formula; space group; method; result
Ti2CoB2; Cmmm, #65; r2SCAN meta-GGA; "mean atoms-in-molecules (AIM) charge on Ti 1.47 e; mean atoms-in-molecules (AIM) charge on Co -0.83 e; mean atoms-in-molecules (AIM) charge on B -1.06 e"
ScIrGa2; P2_1/m, #11; r2SCAN meta-GGA; "⟨V_Bader⟩(Sc) 11.2 Å^3; ⟨V_Bader⟩(Ir) 24.2 Å^3; ⟨V_Bader⟩(Ga) 15.7 Å^3"
Ba2MgIn4Sn3; P-4m2, #115; r2SCAN meta-GGA; "first-neighbor distance r(In–Sn) 2.87 angstrom; first-neighbor distance r(Mg–In) 2.97 angstrom; first-neighbor distance r(Ba–Mg) 3.86 angstrom"
Pd6Ge2P; P-62m, #189; r2SCAN meta-GGA; "first-neighbor distance r(Pd–P) 2.44 angstrom; first-neighbor distance r(Pd–Ge) 2.50 angstrom"
PdPtBi4; P2_1/c, #14; r2SCAN+rVV10; "mean atoms-in-molecules (AIM) charge on Pd -0.52 e; mean atoms-in-molecules (AIM) charge on Pt -0.86 e; mean atoms-in-molecules (AIM) charge on Bi 0.34 e"
RhIr2Pt2; C2/m, #12; r2SCAN meta-GGA; atomic volume 14.5 Å³/atom
FeRh3Al4; P4/mmm, #123; r2SCAN meta-GGA; "Fe 3d PDOS per atom integrated over occupied states 7.0; occupied Fe 3d band centre relative to E_F -1.86 eV; Rh 4d PDOS per atom integrated over occupied states 8.5; occupied Rh 4d band centre relative to E_F -3.36 eV; Al 3p PDOS per atom integrated over occupied states 2.1; occupied Al 3p band centre relative to E_F -4.46 eV"
Ba3CoRu2O9; P-3m1; r2SCAN+U shifted to the HSE06 gap; "static refractive index n(0) 2.65; high-frequency dielectric constant 7.02; RI at 589 nm 3.14; birefringence in the long-wavelength limit 0.012; optical anisotropy Δn (589 nm) 0.059; direct absorption onset at α = 1 μm⁻¹ 2.28 eV"
Ta6W; C2/m, #12; r2SCAN meta-GGA; "shear modulus 72.2 GPa; modulus of elasticity 195 GPa; Poisson ratio 0.35; calculated density 17 g cm⁻³; B 214 GPa; elastic anisotropy (universal index) 0.04"
Ca2Pt3Al9; Cmcm, #63; r2SCAN meta-GGA; "mean atoms-in-molecules (AIM) charge on Ca 1.27 e; mean atoms-in-molecules (AIM) charge on Pt -4.61 e; mean atoms-in-molecules (AIM) charge on Al 1.25 e"
La2MgSnO6; R-3; HSE06 hybrid DFT; calculated energy band gap 5.99 eV
Bi2ZnS4; Fd-3m; r2SCAN + SOC; "spin splitting of the valence band 0.00 meV; valence-band spin-splitting coefficient α 0.00 eV Å; spin-orbit-induced spin splitting in the conduction band 0.00 meV; SOC-induced spin-splitting parameter α (conduction band) 0.00 eV Å"
SrCaMgAs2; Cmc2_1, #36; r2SCAN + SOC; "spin splitting of the valence band 21 meV; valence-band spin-splitting coefficient α 0.29 eV Å; spin-orbit-induced spin splitting in the conduction band 0.00 meV"
PbHgNpCl6; P-31c, #163; HSE06 hybrid DFT; calculated energy band gap 1.41 eV
TaVGaC; P-6m2; r2SCAN meta-GGA; "Ta 5d PDOS per atom integrated over occupied states 3.9; occupied Ta 5d band centre relative to E_F -3.58 eV; V 3d PDOS per atom integrated over occupied states 3.9; occupied V 3d band centre relative to E_F -2.63 eV; Ga 4s PDOS per atom integrated over occupied states 1.2; occupied Ga 4s band centre relative to E_F -6.69 eV"
SrMgAsBr; R-3m, #166; r2SCAN+rVV10; atomic volume 28.9 Å³/atom